Calculated properties

According to optB86b-vdW, K3GdF6 (P21/c) has a local spin moment on Gd of 6.78 μB.
According to DFT-LDA, Cr3Si-type triniobium aluminide has a longitudinal sound speed of 5.51 km s⁻¹, a transverse sound speed cT of 2.22 km s⁻¹ and a Debye temp. of 280 K. Experiment gives it a longitudinal speed of sound of 5.76 km/s (polycrystal, 300 K) and a Debye temperature of 280 K (calorimetric).